First-principles data

| formula | space group | observed | method | result |
|---|---|---|---|---|
| BaGa2GeS6 | P1 | - | r²SCAN+rVV10 | volume 23 Å^3/atom |
| calcium silver iodide CaAgI3 | No. 12 | - | HSE06 | calculated min. direct gap 3.87 eV |
| Pa-U-Pt compound PaUPt2 | No. 216 | - | r2SCAN | magnetic moment per atom 0.8 μB per atom |
| iron ruthenium aluminum silicide Fe2Ru6AlSi3 | No. 123 | - | r2SCAN | magnetic moment per atom 0.0 μB per atom |
| thallium niobium sulfide Tl4Nb2S11 | No. 5 | - | r²SCAN+rVV10 | density 5.27 g/cm3; energy relative to competing phases 51 meV/atom; atomisation energy per atom 3.95 eV per atom |
| lithium molybdenum oxide LiMoO2 | No. 216 | - | HSE06 | calculated band gap 2.8 eV |
| InOF | P42/m | InOF (Fddd): density = 6.6 g/cm³ | r2SCAN | density 6.19 g/cm3; energy relative to competing phases 59 meV/atom; atomisation energy per atom 4.28 eV per atom |
| Th-Ni-Al compound ThNiAl3 | No. 107 | - | r2SCAN | volume 18 Å^3/atom |
| Tl2WO4 | P-3m1 | - | PBE | magnetic moment per atom 0.0 μB per atom |
| yttrium iron silicide YFe4Si2 | No. 58 | - | PBE | volume 14 Å^3/atom |
| Be2MoI2Cl5 | Pc | - | r²SCAN+U | calculated min. direct gap 2.65 eV |
| rubidium sodium chromium fluoride Rb2NaCrF5 | No. 123 | - | HSE06 | calculated band gap 4.1 eV |